Simulation summary

Task: estimate the GGA-PBEsol result for LaF3 (lanthanum fluoride) (space group No. 194) (ε_[0001] = -1%, uniaxial).
Answer: a 4.132 Å, cell length c 7.209 Å, ρ 6.104 g cm⁻³, mean NN distance 2.381 Å, smallest first-neighbour distance of fluorine 2.380 Å and largest F–ligand distance in the first coordination shell 2.682 Å
Measurements on unstrained LaF3 (P-3c1) find a density of 5.936 g/cm³. Measurements on unstrained LaF3 (P63/mmc) find a = 4.149 Å (290 K, Z=2 subcell).